Calculated properties

Ir3Ga2Al (No. 123) (biaxially strained by +1.5% in the (001) plane) was studied in r2SCAN (remark: doubtful: the average over energy may be far from the value at the Fermi level itself, and can even change the other way), where its density of states within about 0.2 eV of the Fermi level equals 0.473 states/eV per atom.
PbCaF4 (No. 123) was studied in HSE06, where its computed band gap equals 5.81 eV.
NaAlSe2 (No. 166) was studied in PBEsol, where its bulk modulus equals 51 GPa.
Within r2SCAN, Ir3Si2 (No. 12) is found to have a density of states within about 0.4 eV of the Fermi level of 0.205 states/eV per atom.
Nb2Pd (No. 140) (biaxially strained by -0.8% in the (001) plane) was studied in MS2, where its density of states within about 0.2 eV of the Fermi level equals 1.089 states/eV per atom.
Ti3NbPd2 (No. 123) was studied in BEEF-vdW, where its density of states within about 0.2 eV of the Fermi level equals 1.359 states/eV per atom.
Within r²SCAN+D3(BJ), ordered WS1.5Te0.5 (No. 156) (under uniaxial strain of -1% in the [11-20] direction) (remark: without LO-TO splitting) is found to have a top optical phonon of 429 cm-1.
Ag2ZnSnS4 (silver zinc tin sulfide) (No. 7) (biaxially strained by +1.5% in the (001) plane) was studied in HSE06, where its lattice constant a equals 6.727 Å, its lattice constant b equals 6.985 Å, its lattice constant c equals 10.51 Å, its density equals 4.625 g/cm³, its mean distance to the nearest neighbour equals 2.425 Å and its shortest distance from Sn to its first shell of neighbours equals 2.406 Å. Experimentally, unstrained Ag2ZnSnS4 (pirquitasite, I-4) has a density of 4.822 g/cm³ (X-ray density, natural mineral).
MgBe4S2Se3 (No. 44) was studied in r2SCAN, where its volume equals 17.6 Å³/atom.
Within r2SCAN, Au2AsPO8 (No. 5) (remark: doubtful: two programs disagree under PBEsol) is found to have a computed band gap of 2.30 eV.
Within r2SCAN, Ag2GeS3 (No. 9) is found to have a lowest optical phonon at the zone centre (negative if imaginary) of 19.80 cm⁻¹.
Sc3Se (Cmcm) was studied in r2SCAN, where its energy of formation equals -0.91 eV/atom.
Within LDA, Ti2TaNbC4 (No. 25) is found to have a density of states within about 0.2 eV of the Fermi level of 0.300 states/eV per atom.
Within GFN1-xTB (tight binding), alpha-tin (No. 227) (+2.4% biaxial (001) strain at constant perpendicular cell length) is found to have an energy relative to the unstrained cell of 14.94 meV/atom and a mean in-plane stress, positive in tension of 2.744 GPa.
Within PBEsol, ordered Mg0.5Zn0.5O (No. 187) (under an applied pressure of 4 GPa) is found to have a volume of 10.9 Å³/atom.
Within PBEsol, Ca4Ru3IrGa2Si2 (Fmm2) is found to have a longitudinal speed of sound in a polycrystal of 4.356 km/s, a transverse speed of sound in a polycrystal of 2.489 km/s and an elastic Debye temperature of 302.2 K.
SnSTe (I212121) (-2% uniaxial strain along [100]) was studied in PBEsol+D3 (remark: doubtful: it relaxed to a cell whose proportions differ from the given one's by over 8%), where its energy relative to the unstrained cell equals 1.110 meV/atom and its uniaxial stress, positive in tension equals -0.563 GPa.
Within HISS, MgZnSi (F-43m) is found to have a volume of 18.7 Å³/atom.
Ag2B2Te2SSe (No. 5) was studied in PET-OMat-S (machine-learned potential), where its highest zone-centre vibration of the computed cell equals 617.1 cm⁻¹.
ScTi2Co3 (No. 123) was studied in HISS, where its volume equals 13.5 Å³/atom.
TiVSi2 (No. 10) was studied in HSE06, where its computed band gap equals 0.00 eV.
Within LMBJ, Rb2KTlI4 (No. 10) (under uniaxial strain of -2.4% in the [100] direction) is found to have a computed smallest direct gap of 4.588 eV.
Within r²SCAN+D3(BJ), Hg4At3Br5 (No. 8) is found to have a density of 6.956 g/cm³, a mean distance to the nearest neighbour of 2.558 Å, a lattice constant a of 27.17 Å, a lattice constant b of 4.626 Å, a lattice constant c of 7.217 Å and a β of the conventional cell of 105.4 °.
Within r2SCAN, V3SnO8 (No. 71) is found to have a density of states within about 0.4 eV of the Fermi level of 0.242 states/eV per atom, a spin polarisation near the Fermi level of 99.88 %, a highest zone-centre vibration of the computed cell of 781.2 cm⁻¹ and a largest spin moment on one atom of 0.954 μB.